Calculated properties

Within PBEsol on r2SCAN+rVV10 geometries, a slab model of the orthorhombic Pca21 Hf$_{0.5}$Zr$_{0.5}$O$_{2}$ (011) surface (free-standing, 8 cation layers) (P ∥ c, alternating Hf/Zr planes, 2 H$_{2}$O(ads)/37 Å² on each face) (remark: not checked against measurements; it may have no barrier to the lower form; sensitive to the arrangement of H; only metastable) is found to have a vacuum level offset ΔE$_{vac}$ (positive polar face minus negative polar face) of -1.96 eV.

Within r2SCAN+rVV10, a slab model of the orthorhombic Pca21 HfO$_{2}$ (111) surface (free-standing, 5 cation layers) (polar direction c, 45 Å² surface cell with 1 H⁺ attached to the negative face and 1 F⁻ to the positive face) (remark: not checked against measurements; sensitive to the arrangement of H) is found to have a vacuum level offset ΔE$_{vac}$ (positive polar face minus negative polar face) of 1.43 eV and a Δ(E$_{vac}$ − E$_{VBM}$) relative to the bare film (bulk VBM, mean of the two faces) of -0.17 eV.

a slab model of the orthorhombic Pca21 ZrO$_{2}$ (111) surface (free-standing, 5 cation layers) (polar c axis, 1 × (3 O → 2 N) per 46 Å² cell on each surface) was studied in LDA on r2SCAN+rVV10 geometries (remark: not checked against measurements; it may have no barrier to the lower form; only metastable), where its vacuum level offset ΔE$_{vac}$ (positive polar face minus negative polar face) equals 0.15 eV.